Calculated properties

At the HSE06 level, Y8(CN2)3N6 (space group P-31m) shows a V/N of 15 Å³ per atom.
According to r2SCAN, YPd4AgHg (space group I-4m2) has a V/N of 18 Å³ per atom.